{"compound": "HfZrO4", "space_group": "Pc", "system": "Sc on Hf's site next to Sr on Hf's site, an ordered alloy, in its lowest form at each charge", "method": "r²SCAN", "remark": "not checked against measurements", "minimum principal component of the elastic dipole tensor, charge state -1, Fermi level at the valence band maximum (positive for expansion) [eV]": 13.1, "second-largest principal value of the elastic dipole tensor P_ij at q = -1 with the Fermi level at the valence band edge (positive sign for expansion) [eV]": 19.0, "elastic dipole tensor, max. principal value (q = -1, E_F at VBM, > 0 for expansion) [eV]": 24.0}
{"compound": "anatase titanium(IV) oxide", "system": "ruthenium interstitial, in the lowest-energy configuration along its migration path", "method": "HSE", "remark": "not checked against measurements", "minimum principal component of the elastic dipole tensor, charge state +2, Fermi level at the valence band maximum (positive for expansion) [eV]": 8.1, "second-largest principal value of the elastic dipole tensor P_ij at q = +2 with the Fermi level at the valence band edge (positive sign for expansion) [eV]": 15.5, "elastic dipole tensor, max. principal value (q = +2, E_F at VBM, > 0 for expansion) [eV]": 15.8}
{"compound": "ZB indium monophosphide", "system": "substitutional ruthenium on the indium site, minimum-energy configuration at every charge state", "method": "DD-r²SCAN", "remark": "the spin is unsure", "minimum principal component of the elastic dipole tensor, charge state -1, Fermi level at the valence band maximum (positive for expansion) [eV]": -10.9, "second-largest principal value of the elastic dipole tensor P_ij at q = -1 with the Fermi level at the valence band edge (positive sign for expansion) [eV]": -4.9, "elastic dipole tensor, max. principal value (q = -1, E_F at VBM, > 0 for expansion) [eV]": -4.9}
{"compound": "zinc-blende GaAs", "space_group": "F-43m", "system": "interstitial Rh, in its lowest form at each charge", "method": "r²SCAN", "minimum principal component of the elastic dipole tensor, charge state -1, Fermi level at the valence band maximum (positive for expansion) [eV]": 5.0, "second-largest principal value of the elastic dipole tensor P_ij at q = -1 with the Fermi level at the valence band edge (positive sign for expansion) [eV]": 5.0, "elastic dipole tensor, max. principal value (q = -1, E_F at VBM, > 0 for expansion) [eV]": 5.6}